Pd4GeSi (P4/mmm) by HSE06 -> calculated band gap 0.00 eV
Zr2N2O (C2/m), +2% biaxial strain in the (100) plane by HSE06 -> calculated band gap 2.78 eV